Simulation summary

monoclinic C21H15F2NO (P2_1, no. 4) | r²SCAN+rVV10 shifted to the HSE06 gap | refractive index at long wavelengths: 1.83 | electronic permittivity: 3.36 | refractive index at 589 nm: 1.90 | birefringence at long wavelengths: 0.290 | birefringence at 589 nm: 0.353 | Abbe number: 15
monoclinic Rb4AsH (C2/c, no. 15) | r²SCAN+rVV10 shifted to the HSE06 gap | refractive index at 589 nm (along c): 1.96 | refractive index at 589 nm (along b): 2.05 | refractive index at 589 nm (perpendicular to the bc plane): 2.53
triclinic RbMnI3 (P-1, no. 2) | r²SCAN+U+rVV10 shifted to the HSE06 gap | onset of direct absorption at 1 per μm: 4.37 eV | calculated onset above band gap: 0.05 eV | onset of direct absorption at 10 per μm: 4.59 eV | direct absorption at 589 nm: 0.00 per μm | efficiency of an ideal solar cell 0.5 μm thick by direct absorption: 0.0 %
Ni2In-type MnNiGa | r2SCAN | reflectance (450 nm): 48 % | reflectance (550 nm): 53 % | reflectance (633 nm): 52 % | reflectance (650 nm): 52 %
tetragonal Mn3Ni12Cu (P4/mmm, no. 123) | r2SCAN | energy of formation: -0.14 eV/atom
tetragonal Au2ZnGa (P4/mmm, no. 123) | r2SCAN | interband ε2 (0.5 eV): 99 | interband ε2 (0.75 eV): 68 | interband ε2 (1 eV): 65 | interband ε2 (1.25 eV): 34 | interband ε2 (1.5 eV): 23 | interband ε2 (2 eV): 17
Y2IrSn2 (C2/m) | r2SCAN | nearest neighbours (Ir–Sn): 2.66 Å | nearest neighbours (Y–Ir): 2.99 Å
tetragonal Ti4Ir5In (P4/mmm, no. 123) | r2SCAN | nearest neighbours (Ti–Ir): 2.65 Å | nearest neighbours (Ir–In): 2.82 Å
orthorhombic SrSn2O3 (Pcca, no. 54) | r²SCAN+rVV10 | electrons per atom (filled shells, Sn 5s): 1.5 | band centre from the valence band top (filled shells, Sn 5s): -4.25 eV | electrons per atom (filled shells, Sn 5p): 1.3 | band centre from the valence band top (filled shells, Sn 5p): -2.63 eV | electrons per atom (filled shells, O 2p): 5.1 | band centre from the valence band top (filled shells, O 2p): -3.09 eV
PmMnO3 (Pnma) | r²SCAN+U | electrons per atom (filled shells, Pm 5d): 1.2 | band centre from the valence band top (filled shells, Pm 5d): -4.22 eV | electrons per atom (filled shells, Mn 3d): 4.9 | band centre from the valence band top (filled shells, Mn 3d): -4.22 eV | electrons per atom (filled shells, O 2p): 5.0 | band centre from the valence band top (filled shells, O 2p): -3.72 eV
trigonal La4Pt2Au3 (P-3m1, no. 164) | r2SCAN | mean Bader charge (La): 1.49 e | mean Bader charge (Pt): -1.52 e | mean Bader charge (Au): -0.98 e
CaNbSbO6 (P-31c) | HSE06 | calculated band gap: 4.42 eV